{"formula": "CsMg2Zn2As3", "sg": "P-4m2", "case": "neutral vacancy on the Cs sublattice (VCs), 32-atom cell, μi = μi(pure element)", "xc": "LDA", "remark": "doubtful: it includes the strain energy of another functional's geometry", "formation enthalpy [eV]": 2.9}
{"formula": "Mg3VRh4", "sg": "P4/mmm", "case": "(110) surface, 10.8 Å film", "xc": "PBEsol", "WF [eV]": 4.4}
{"formula": "LaYCu2O2Te2", "sg": "P4mm", "case": "As atom occupying a Te lattice site (AsTe) (site 1 of 2), site fraction 1/8", "xc": "r²SCAN", "energy of substitution [eV]": 0.5}
{"formula": "Ca2Ni12P7", "sg": "P-6", "case": "Sr atom occupying a Ca lattice site (SrCa) (15-fold site), site fraction 1/4", "xc": "MS-B86bl", "remark": "doubtful: it includes the strain energy of another functional's geometry", "energy of substitution [eV]": 0.8}
{"formula": "Y3Sc2InN6", "sg": "C2", "case": "Sr atom occupying an Y lattice site (SrY) (site 1 of 3), site fraction 1/9", "xc": "r²SCAN", "energy of substitution [eV]": 4.2}
{"formula": "ZrPtS3Se", "sg": "P3m1", "xc": "LDA", "computed widest band gap in the vicinity of the Fermi level [eV]": 0.242, "computed energy of the lowest unoccupied state relative to the highest occupied state [eV]": 0.242}
{"formula": "SrRhGa", "sg": "P4/nmm", "xc": "PBEsol", "E_form [eV per atom]": -0.6}
{"formula": "In2Ga2Se3Te", "sg": "P3m1", "case": "neutral Ga antisite on the In site (GaIn) (site 1 of 4), 48-atom cell, μi = μi(pure element)", "xc": "HSE06+D3(BJ)", "remark": "doubtful: it includes the strain energy of another functional's geometry", "formation enthalpy [eV]": -0.1}